DFT results

Al6CuRu3 (C2), point defect Mn_Cu, 1 of 4 replaced | rev-vdW-DF2 | electronic density of states near the Fermi level (within about 0.4 eV): 0.365 states/eV per atom
Rb2TiF5 (P4/mmm), O substituting for F (2-fold site), 1 in 20 | r2SCAN | cell length a: 6.247 Å | unit-cell parameter c: 3.936 Å | average distance from the impurity site to the 2 nearest atoms: 1.834 Å | per-atom volume change ΔV/V0: -1.145 %
Ir2Sc2O7 (Fd-3m), point defect V_O^{0} (next to 4 Sc), periodic cell with 44 atoms | r2SCAN | electronic density of states near the Fermi level (within about 0.4 eV): 0.538 states/eV per atom
RuCoSrGe2 (I-4m2) | HSE06 (remark: doubtful: it includes the strain energy of another functional's geometry) | formation energy per atom: -0.38 eV per atom